Ca3Ga2N4 in C2/m by r2SCAN → vibrational free energy (50 K) 60 meV/atom, vibrational free energy (100 K) 59 meV/atom, vibrational free energy (200 K) 50 meV/atom, vibrational free energy (298 K) 33 meV/atom, vibrational free energy (600 K) -55 meV/atom, vibrational free energy (1000 K) -229 meV/atom
AuBe5-type HfNi$_{5}$ by r2SCAN → vibrational free energy (50 K) 35 meV/atom, vibrational free energy (100 K) 32 meV/atom, vibrational free energy (200 K) 15 meV/atom, vibrational free energy (298 K) -12 meV/atom, vibrational free energy (600 K) -138 meV/atom, vibrational free energy (1000 K) -364 meV/atom
Ca2ScOsO6 in P21/c by r2SCAN → vibrational free energy (50 K) 64 meV/atom, vibrational free energy (100 K) 63 meV/atom, vibrational free energy (200 K) 55 meV/atom, vibrational free energy (298 K) 39 meV/atom, vibrational free energy (600 K) -47 meV/atom, vibrational free energy (1000 K) -216 meV/atom
Ba$_{4}$Ir$_{3}$O$_{10}$ in #64 by r2SCAN → vibrational free energy (50 K) 53 meV/atom, vibrational free energy (100 K) 50 meV/atom, vibrational free energy (200 K) 35 meV/atom, vibrational free energy (298 K) 13 meV/atom, vibrational free energy (600 K) -96 meV/atom, vibrational free energy (1000 K) -296 meV/atom
FeNiO$_{5}$P in #62 by r²SCAN+U → vibrational free energy (50 K) 85 meV/atom, vibrational free energy (100 K) 84 meV/atom, vibrational free energy (200 K) 77 meV/atom, vibrational free energy (298 K) 63 meV/atom, vibrational free energy (600 K) -11 meV/atom, vibrational free energy (1000 K) -162 meV/atom
CuGePS in R3m by r2SCAN → vibrational free energy (50 K) 42 meV/atom, vibrational free energy (100 K) 40 meV/atom, vibrational free energy (200 K) 25 meV/atom, vibrational free energy (298 K) 1 meV/atom, vibrational free energy (600 K) -114 meV/atom, vibrational free energy (1000 K) -325 meV/atom
P$_{4}$Si$_{2}$Sr$_{3}$ in #15 by r²SCAN+rVV10 → vibrational free energy (50 K) 41 meV/atom, vibrational free energy (100 K) 38 meV/atom, vibrational free energy (200 K) 23 meV/atom, vibrational free energy (298 K) -2 meV/atom, vibrational free energy (600 K) -121 meV/atom, vibrational free energy (1000 K) -336 meV/atom
BaO$_{8}$V$_{3}$ in #11 by r²SCAN+U → vibrational free energy (50 K) 71 meV/atom, vibrational free energy (100 K) 69 meV/atom, vibrational free energy (200 K) 58 meV/atom, vibrational free energy (298 K) 39 meV/atom, vibrational free energy (600 K) -53 meV/atom, vibrational free energy (1000 K) -229 meV/atom
MgHgSe2 in Pmn21 by r²SCAN+rVV10 → vibrational free energy (50 K) 25 meV/atom, vibrational free energy (100 K) 18 meV/atom, vibrational free energy (200 K) -9 meV/atom, vibrational free energy (298 K) -47 meV/atom, vibrational free energy (600 K) -207 meV/atom, vibrational free energy (1000 K) -478 meV/atom
AgF$_{6}$Zn in #148 by r2SCAN → vibrational free energy (50 K) 48 meV/atom, vibrational free energy (100 K) 45 meV/atom, vibrational free energy (200 K) 32 meV/atom, vibrational free energy (298 K) 10 meV/atom, vibrational free energy (600 K) -99 meV/atom, vibrational free energy (1000 K) -300 meV/atom
Sr5Mn5O13 in P4/m by r²SCAN+U → vibrational free energy (50 K) 58 meV/atom, vibrational free energy (100 K) 57 meV/atom, vibrational free energy (200 K) 47 meV/atom, vibrational free energy (298 K) 29 meV/atom, vibrational free energy (600 K) -63 meV/atom, vibrational free energy (1000 K) -242 meV/atom
B1 indium monoarsenide by r2SCAN → vibrational free energy (50 K) 17 meV/atom, vibrational free energy (100 K) 10 meV/atom, vibrational free energy (200 K) -20 meV/atom, vibrational free energy (298 K) -62 meV/atom, vibrational free energy (600 K) -234 meV/atom, vibrational free energy (1000 K) -523 meV/atom
YAlTeO6 in P-31c by r2SCAN → vibrational free energy (50 K) 78 meV/atom, vibrational free energy (100 K) 77 meV/atom, vibrational free energy (200 K) 70 meV/atom, vibrational free energy (298 K) 58 meV/atom, vibrational free energy (600 K) -15 meV/atom, vibrational free energy (1000 K) -166 meV/atom
MgNa$_{2}$Sn in #194 by r2SCAN → vibrational free energy (50 K) 25 meV/atom, vibrational free energy (100 K) 20 meV/atom, vibrational free energy (200 K) -3 meV/atom, vibrational free energy (298 K) -37 meV/atom, vibrational free energy (600 K) -185 meV/atom, vibrational free energy (1000 K) -442 meV/atom
defect chalcopyrite CdAl2Te4 in I-4 by r²SCAN+rVV10 → vibrational free energy (50 K) 27 meV/atom, vibrational free energy (100 K) 21 meV/atom, vibrational free energy (200 K) -5 meV/atom, vibrational free energy (298 K) -41 meV/atom, vibrational free energy (600 K) -194 meV/atom, vibrational free energy (1000 K) -457 meV/atom
CuAu2F8 in P21/c by r2SCAN → vibrational free energy (50 K) 51 meV/atom, vibrational free energy (100 K) 47 meV/atom, vibrational free energy (200 K) 32 meV/atom, vibrational free energy (298 K) 9 meV/atom, vibrational free energy (600 K) -103 meV/atom, vibrational free energy (1000 K) -308 meV/atom